{"formula": "Al(C2H5)2I* → Al(C2H5)2* + I*, Al/Cu-terminated η2-CuAl(001), axes b < c < a", "xc": "optB88-vdW//rev-vdW-DF2", "remark": "this method puts whole depositions too far uphill", "reaction energy at infinite separation of the adsorbed species [eV]": 0.05}
{"formula": "β-Ga2O3", "sg": "C2/m", "case": "Mg on Ga's site next to N on O's site, charge 0, on the O site with 3 Ga at 1.84 to 1.94 Å and the Ga site with 6 O at 1.94 to 2.07 Å", "xc": "DFT-r2SCAN", "remark": "such values missed their lab check", "initial-state O 1s core-level binding energy shift relative to the pristine crystal, averaged over 2 atoms at 2.2 Å from the defect center (lower value of 2 inequivalent site types at that distance) [eV]": -0.43, "initial-state O 1s core-level binding energy shift relative to the pristine crystal for an atom 2.2 Å from the defect center (higher value of 2 inequivalent site types at that distance) [eV]": 2.68, "average change in oxygen 1s binding energy from its perfect-crystal value for 2 atoms 2.4 Å from the defect center (initial-state approximation) [eV]": -0.69, "O 1s initial-state CLS (binding-energy scale, perfect-crystal reference) of one atom at a distance of 3.0 Å from the defect centre [eV]": -0.58, "average change in oxygen 1s binding energy from its perfect-crystal value for 2 atoms 3.7 Å from the defect center (initial-state approximation) [eV]": 0.01}
{"formula": "InGaZnO4", "sg": "#10", "case": "Li_Zn–W_In complex, Ga and Zn ordered in rows, charge +1, spin 1/2, on the In site with 6 O at a mean 2.19 Å, about C1 symmetry, nucleus: In with 6 O at 2.13 to 2.29 Å, 3.34 Å from the atom with the most spin", "xc": "DD-PBE0 on HSE06 geometries", "remark": "sensitive to the k-mesh", "¹¹⁵In nuclear quadrupole coupling constant [MHz]": 173, "∫(ρ↑ − ρ↓) dV over the atom's Voronoi cell [electrons]": 0.017}
{"formula": "amorphous ternary oxide containing indium and gallium in a mole ratio of 2 to 1", "case": "O atom (bonded to 3 In and 1 Ga; 2.97 Å from the defect) at interstitial H (charge -1; as a hydroxyl; nearest metals Ga at 2.6 Å, In at 2.7 Å, In at 2.7 Å, In at 2.8 Å and Ga at 3.0 Å)", "xc": "DFT-r2SCAN", "remark": "such values missed their lab check; a learned potential made the glass; it may ionize in a larger cell; metals trap two of the electrons, and in HSE06 such forms are almost never as stable as charge +1", "C_Q (e²qQ/h) of ¹⁷O [MHz]": -2.90, "electric field gradient asymmetry parameter": 0.63}
{"formula": "amorphous ternary oxide containing gallium and zinc in a mole ratio of 1 to 2", "case": "Ga atom (bonded to 5 O; 3.56 Å from the defect) at interstitial H (charge -1; as a hydroxyl; nearest metals Ga at 2.3 Å, Zn at 2.4 Å, Zn at 2.6 Å, Zn at 2.7 Å and Zn at 3.0 Å)", "xc": "DFT-r2SCAN", "remark": "not checked against measurements; a learned potential made the glass; metals trap two of the electrons, and in HSE06 such forms are almost never as stable as charge +1; includes a lasting rearrangement of the glass; without the cell's charged background, about 0.2 eV higher per unit of positive charge; with the core hole its sign may differ", "initial-state Ga 1s core-level shift (CLS) from the mean Ga binding energy in the defect-free film [eV]": -0.07, "defect-induced initial-state shift in the Ga 1s binding energy of the same atom [eV]": 0.10}
{"formula": "α-Al2O3", "sg": "#167", "case": "C_Al–Zn_Al complex, charge +1, C1 symmetry, local vibrational mode: the 3rd highest of 3, mostly of atoms other than the defect's C", "xc": "PBEsol at r²SCAN's lattice", "remark": "its lab check passed, but had no case like this", "ω_harm [1/cm]": 1036}
{"formula": "ZrF4 (amorphous)", "case": "reaction Zr* + NH3(g) → Zr(NH3)* at a top Zr atom (originally bonded to 6 F), surface unit cell of 1.39 nm²", "xc": "rev-vdW-DF2//r²SCAN+rVV10", "remark": "not checked against measurements; one site of one small amorphous model", "energy of reaction for ligand uptake [eV]": -1.33}
{"formula": "solid Rh(C12H21Si)(C5H11Si)2 (C12H21Si has SMILES Cc1c(C)c([Si](C)(C)C)[c-](C)c1C, C5H11Si has SMILES [CH-]=C[Si](C)(C)C)", "case": "crystal type: molecular, space group: P212121, formula units per primitive cell: 4", "xc": "rev-vdW-DF2", "mean r(Rh–C) [angstrom]": 2.207, "shortest intermolecular d(C···H) [angstrom]": 2.50, "closest intermolecular H···H contact [angstrom]": 2.18, "shortest intermolecular d(Si···H) [angstrom]": 3.27}
{"formula": "Cl elimination from adsorbed SiCl4 to adsorbed SiCl3 on Si-terminated IrSi(011) (lattice axes b < a < c) carrying 10.2 P/nm²", "case": "1.57 nm² surface supercell", "xc": "harmonic transition-state theory on RPBE//rev-vdW-DF2", "remark": "DFT didn't follow the whole path", "base-10 logarithm of the reactive sticking coefficient at 300 °C": -15.9}
{"formula": "HfO2 in the polar orthorhombic (Pca2₁) phase with anion-site N (3.12%) and compensating vacancies on 1.56% of the O sites", "case": "(001) film, in-plane strain 0% (biaxial), Hf32O61N2 cell, uniform P → −P with polar and spacer layers swapped", "xc": "HSE06 on r²SCAN+rVV10 geometries", "remark": "not checked against measurements", "energy barrier to polarisation reversal, ΔE_b [meV per formula unit]": 69.4}
{"formula": "BN", "sg": "#216", "case": "B substituting for N at an undissociated screw dislocation, 1/2⟨110⟩ Burgers vector, ⟨110⟩ line direction, most stable core configuration found, defect spacing 10.2 Å along the line", "xc": "DFT-r2SCAN", "nearest-neighbour distance of B in the bulk, charge state -1 [angstrom]": 1.59, "net charge on the boron atom from Löwdin population analysis, for the bulk defect with total charge -1 [e]": -0.39, "Hirshfeld-projected atomic moment of boron in the bulk for defect charge -1 [μB]": 0.28}
{"formula": "gaseous TaF4(NiPr2)", "case": "name: (diisopropylamido)tetrafluorotantalum", "xc": "r²SCAN-D4//ωB97X-D3(BJ)", "remark": "not checked against measurements; the ion is at best metastable", "adiabatic IP [eV]": 8.16}
{"formula": "the aqueous cleavage of the Ge-O bond of Ge(OH)3-OGe(OH)3 (a cluster model of GeO2) by F⁻", "case": "6 further explicit waters, etchant at 1 mol/L, associative path", "xc": "PBE0-D3(BJ)/SMD//B3LYP-D4", "remark": "this method missed its lab check; the change with temperature is unreliable", "base-10 logarithm of the per-bond Eyring rate in s⁻¹ at 80 °C and an etchant concentration of 1 mol L⁻¹": 5.9}
{"formula": "wz-ZnO with a cation-site Ca concentration of 25%", "case": "biaxially strained (-3%) (0001) film, single Zn36Ca12O48 SQS, coherent polarization reversal through the layered hexagonal phase", "xc": "DFT-r2SCAN", "remark": "the same calculation in r2SCAN+rVV10 missed its lab check; real films switch at far lower fields", "forward intrinsic coercive field (maximum-slope estimate from the switching path) [MV/cm]": 32.2, "backward intrinsic coercive field (maximum-slope estimate from the switching path) [MV/cm]": 34.1}
{"formula": "polar orthorhombic (Pca21) ZrO2 with V on 6.25% of the cation sites and N on 3.12% of the anion sites", "case": "stress-free, one quasi-random Zr30V2O62N2 cell, uniform polarization reversal with the polar and spacer layers swapping roles", "xc": "r²SCAN+rVV10", "remark": "not checked against measurements", "energy barrier to polarisation reversal, ΔE_b [meV per formula unit]": 28.2, "energy of the polarization-reversed state with respect to the starting state, for a fixed dopant arrangement [meV per formula unit]": 17.0, "P_s along c (ΔP/2) [μC/cm²]": 45.4}
{"formula": "monoclinic HfO2", "case": "La_Hf–Cu_i complex, charge -1, spin 1/2, about C1 symmetry, nucleus: La with 7 O at 2.24 to 2.46 Å, part of the defect, 3.05 Å from the atom with the most spin", "xc": "r²SCAN on HSE06 geometries", "remark": "hardly checked against measurements for such a metal; this charge is never the stable one; the isotropic part lacks core polarization", "¹³⁹La isotropic hyperfine coupling constant [MHz]": -5.98, "anisotropic ¹³⁹La hyperfine coupling constant b (A∥ = a + 2b) [MHz]": 0.30}
{"formula": "adsorbate-free Ir(111)", "case": "band of the rock of CH2 bonded to C and Zn (mixed with the rock of CH3 bonded to C; one mode per cell) at the reacting site before the step ZnEt* → Zn* + Et* (earlier: ZnEt2 dissociates at its bond to Et), 1.0 nm² supercell", "xc": "rev-vdW-DF2", "remark": "such values missed their lab check in r2SCAN+rVV10", "harmonic vibrational wavenumber ν̃ [1/cm]": 610}
{"formula": "first intermediate in the aqueous cleavage of the Si-O bond of SiF3-OHf(OH)3 (a cluster model of a silicate of Hf) by H3PO4", "case": "3 further explicit waters, etchant at 1 mol/L, associative path; at this point: adduct", "xc": "B3LYP-D4/C-PCM", "interatomic distance r(Si-O) for the bond to the departing group [angstrom]": 1.632}
{"formula": "wurtzite AlN", "sg": "P63mc", "case": "Si on N's site, charge +1, 2 unpaired electrons, no free-carrier scattering, 1e20 defects/cm³", "xc": "r²SCAN + T-matrix and Boltzmann transport", "remark": "this method missed its lab check on dopants that give free carriers; the defect's scattering is probably a little low; leaves out scattering by the defect's spin or reorientation", "⟨τ_ph-def⁻¹⟩ at 2 THz (IFC perturbation only) [ns⁻¹]": 8.0, "⟨τ_ph-def⁻¹⟩ at 3 THz (IFC perturbation only) [ns⁻¹]": 84, "⟨τ_ph-def⁻¹⟩ at 4 THz (IFC perturbation only) [ns⁻¹]": 320, "⟨τ_ph-def⁻¹⟩ at 6 THz (IFC perturbation only) [ns⁻¹]": 220, "⟨τ_ph-def⁻¹⟩ at 8 THz (IFC perturbation only) [ns⁻¹]": 180, "⟨τ_ph-def⁻¹⟩ at 12 THz (IFC perturbation only) [ns⁻¹]": 180}
{"formula": "gaseous Mo(C4H6)", "case": "name: (butadiene)molybdenum", "xc": "G0W0@ωB97X-D3(BJ)//ωB97X-D3(BJ)", "remark": "not checked against measurements; a ground state's spin is unsure", "electron binding energy of occupied level 7, numbered downward from the highest with degenerate levels taken together [eV]": 10.7, "electron binding energy of occupied level 8, numbered downward from the highest with degenerate levels taken together [eV]": 12.3, "electron binding energy of occupied level 9, numbered downward from the highest with degenerate levels taken together [eV]": 12.7, "electron binding energy of occupied level 10, numbered downward from the highest with degenerate levels taken together [eV]": 13.4, "electron binding energy of occupied level 11, numbered downward from the highest with degenerate levels taken together [eV]": 14.2, "electron binding energy of occupied level 12, numbered downward from the highest with degenerate levels taken together [eV]": 16.0}
{"formula": "TiB2", "sg": "P6/mmm", "case": "Y migration by the vacancy mechanism, on Ti's site, paired with a vacancy of Ti, rich limits set by the pure elements or spontaneous vacancies, ignoring other compounds", "xc": "PBEsol on r²SCAN geometries", "remark": "the same calculation in r2SCAN missed its lab check; may not be converged with the cell's size; diffusion in real samples may be far faster", "Q with thermal equilibrium vacancies (Ti-rich limit) [eV]": 11.69, "Q with thermal equilibrium vacancies (B-rich limit) [eV]": 8.30}
{"formula": "amorphous ternary oxide containing indium and zinc in a mole ratio of 5 to 1", "case": "O atom (bonded to 4 In; 3.11 Å from the defect) at interstitial H (charge -1; as H on metal; nearest metals In at 1.8 Å, In at 1.9 Å, In at 3.0 Å, In at 3.5 Å and Zn at 3.6 Å)", "xc": "DFT-r2SCAN", "remark": "such values missed their lab check; a learned potential made the glass; usually not the lowest form at this charge", "C_Q (e²qQ/h) of ¹⁷O [MHz]": -1.33, "electric field gradient asymmetry parameter": 0.54}
{"formula": "CH2CCHC(CH2)O adsorbed on Al-terminated NiAl(100)", "xc": "r²SCAN+rVV10//rev-vdW-DF2", "remark": "the same calculation in rev-vdW-DF2 missed its lab check", "formation energy taking CH4(g), H2O(g) and H2(g) as reference states [eV]": 3.54}
{"formula": "amorphous ternary oxide containing gallium and zinc in a mole ratio of 1 to 1", "case": "O atom (bonded to 1 Ga and 2 Zn at 1.83 to 1.99 Å) (the lower in coupling of 2 such), no defects, quench #7", "xc": "r²SCAN with semicore states", "remark": "such values missed their lab check; a learned potential made the glass", "C_Q (e²qQ/h) of ¹⁷O [MHz]": -3.43}